Computed values

According to r2SCAN, La$_{2}$MgPd$_{4}$Sb$_{3}$ in No. 115 has an interband ε2 (0.5 eV) of 62, an interband ε2 (0.75 eV) of 32, an interband ε2 (1 eV) of 24, an interband ε2 (1.25 eV) of 15, an interband ε2 (1.5 eV) of 15 and an interband ε2 (2 eV) of 13.
At the r2SCAN level, Ti4Ir3Cu in Fmmm shows an interband ε2 (3 eV) of 19 and an interband ε2 (5 eV) of 14.
According to r2SCAN, Pd$_{12}$CuAl$_{3}$ in No. 123 has an interband ε2 (0.5 eV) of 126, an interband ε2 (0.75 eV) of 69, an interband ε2 (1 eV) of 38, an interband ε2 (1.25 eV) of 29, an interband ε2 (1.5 eV) of 23 and an interband ε2 (2 eV) of 22.
According to r2SCAN, gold diantimonide in No. 205 has an interband ε2 (0.5 eV) of 59, an interband ε2 (0.75 eV) of 34, an interband ε2 (1 eV) of 23, an interband ε2 (1.25 eV) of 32, an interband ε2 (1.5 eV) of 39 and an interband ε2 (2 eV) of 32.